r²SCAN-D4//ωB97X-D3(BJ) predicts that the gas-phase dissociation WEtF5 → WEtF4 + F (remark: not checked against measurements) has a dissociation energy at 0 K of 4.60 eV.